DFT results

Within r²SCAN, orthorhombic beryllium silicon nitride is found to have an average linear thermal expansion coefficient at 1300 K of 7.1 10⁻⁶/K.